Ni9GaGe2 (P-3m1) / DFT (PBEsol) / bulk modulus 215 GPa
tetragonal Cd1 Mg5 Sn2 Zn4 (#139) / vdW-DF-cx / density of states within about 0.4 eV of the Fermi level 0.344 states/eV per atom